Sc₆ZrAl (Cmmm); r2SCAN meta-GGA (remark: metallic, and in good metals electrons carry most of the heat); ratio of bulk to shear moduli (K/G): 2.40; longitudinal speed of sound: 5.29 km s⁻¹; vt: 2.73 km s⁻¹; mean acoustic wave velocity: 3.06 km s⁻¹; Debye temp.: 319 K; glass limit of κ_lat: 0.73 W/m-K